First-principles data

At the r²SCAN level, a scandium–hydrogen defect pair (Sc(Al)–Hᵢ) in wurtzite aluminium nitride (net spin 0 μB at charge +1 and 1 μB at charge 0, in a metastable form at charge 0) (remark: one charge is never the lowest (negative U)) shows a mass-weighted atomic displacement between the relaxed +1 and 0 charge states of 1.74 amu^½ Å and a largest shift in atomic position between the relaxed +1 and 0 charge states of 0.19 angstrom.
At the r²SCAN+rVV10 level, an isolated Zr adatom at the B-type step (triangular microfacet) on Ru(0001) (remark: this method missed its lab check on metal adatoms; the slab's magnetism may be an artefact) shows an adsorption energy at the base of the step, with respect to an isolated atom (negative means binding) of -7.589 eV.
At the r²SCAN+rVV10 level, an uncharged 180° domain wall in a CuInP2S6-type monolayer of CuInP2Se6 (at -2% biaxial strain, started between two rows of mobile ions, two walls per 2 cells) (remark: not checked against measurements; the wall may be at a saddle, and functionals differ widely) shows a wall line energy γ_DW (negative values indicate a preference for stripes) of -2.30 meV/Å and a polar displacement ratio u_max/u_0 (peak between walls over uniform layer) of 1.01.
At the HSE06 level, nitrogen on the oxygen site near the interface of SiO₂ on polar-face GaN (1.3 Å into the amorphous SiO2 from interface 1, the Ga face, (0001), of GaN against SiO2, at a site bonded to 1 Ga + 1 Si) (remark: one site in one model) shows a total spin magnetic moment (q = 0) of 1 μB, a length of the shortest bond formed by the N atom, with Si, charge state 0 of 1.738 angstrom, an IAO-based partial atomic charge on N at total charge 0 of -0.71 e and a Hirshfeld spin on the main spin-bearing atom, N, q = 0 of 0.80 μB.
According to PBEsol, the band of the S-H stretch of hydrogen-bonded SH2 bonded to Zn (the lower in wavenumber of 2 such; one mode per cell) at the reacting site before the step S-H* + MoO2Cl2 → S-MoO2Cl* + HCl on ZnS(110) (B3 structure) with a partially dissociated H₂S layer (1:1 with surface Zn, one-third present as SH + H) (1.2 nm² cell) (remark: not checked against measurements) has an infrared intensity per cell for polarization perpendicular to the surface of 53 km/mol.
According to PBEsol ΔSCF on r²SCAN+rVV10 geometries, a W atom (in C12H30N4W; bonded to 4 N, and to N of the surface) of reacted W(NtBu)2(NMe2)2 (split into C10H24N3W (on N and Ta) and C2H6N (on Ta)) on clean, distorted cubic TaN(100) surface (coverage 0.65 per nm²) (remark: its lab check passed, but had no case like this; the thin slab distorts; the surface is metastable, as it has a lower form; the slab is probably too thin, so it may be 0.4 eV off; its calibration, in a metal, may not carry over; other products may be lower; less sure for a transition metal in a compound) has a W 4f7/2 binding energy (referenced to the Fermi level, calibrated to one measured line) of 32.40 eV.
According to G0W0 from r²SCAN + r²SCAN relaxation energies, a substitutional rhodium impurity at the cerium site (RhCe) in fluorite cerium(IV) oxide (remark: less sure for a partly filled d or f shell; r2SCAN misplaces the host's 4f levels; the host's gap may be too narrow; not converged with the cell's size; not checked against measurements) has a (+1/0) defect level above the top of the valence band of 1.74 eV and a (0/-1) defect level above the top of the valence band of 1.97 eV.
At the harmonic transition-state theory on RPBE//rev-vdW-DF2 level, CF₂O* dissociation to CF₂* + O* at the (100) surface of rhodium (remark: the reactant is unbound in this method, so this means little) shows a 200 °C forward rate constant, log10(k/s⁻¹) of 4.2, a 300 °C forward rate constant, log10(k/s⁻¹) of 5.7 and a 400 °C forward rate constant, log10(k/s⁻¹) of 6.9.